First-principles data

Q: What does DFT-r2SCAN give for MnSb$_{2}$ (manganese antimonide) (#205)?
A: The density is 6.81 g/cm³, the cohesive energy is 2.86 eV/atom and the states at Fermi level is 0.29 per eV per atom.